DFT results

BiMg2O4 (#227); HSE; sizes of the largest moments within atomic spheres (O) 0.18 μB
Tl2SrTe2 (#166); r²SCAN+rVV10; field gradient Vzz (Te) -3.36 ×10²¹ V/m²; field gradient's asymmetry (Te) 0.00
NaInCr2O8·2H2O (#12); HSE; computed least direct gap 4.09 eV; computed band gap with spin-orbit coupling 4.09 eV
Sr4Sb2O (#11); r²SCAN+rVV10; electron density of states mass 0.27 m_e; effective density of conduction states at 300 K 3.5e+18 per cm³; distance to the next conduction band 0.10 eV; hole mass 0.51 m_e; hole density of states mass 0.79 m_e; effective density of valence states at 300 K 1.8e+19 per cm³
La8Ge5P (#82); r²SCAN; magnetic moment 0.00 μB per atom
Gd2W2O7 (#88); r²SCAN+U; field gradient Vzz (Gd) -20.9 ×10²¹ V/m²; field gradient's asymmetry (Gd) 0.70; quadrupole coupling size (Gd) 640 MHz; highest NQR line (Gd) 345 MHz; field gradient Vzz (W) 23.9 ×10²¹ V/m²; field gradient's asymmetry (W) 0.61
Ba2Ag4Ga3Sn (#115); r²SCAN; shear modulus 17.0 GPa; Young's modulus 46.3 GPa; Poisson ratio 0.36; density 7.07 g/cm³; hydrostatic bulk modulus 54.7 GPa; universal anisotropy index 1.3
C21H13N3O2 (#2); HSE; computed band gap 2.68 eV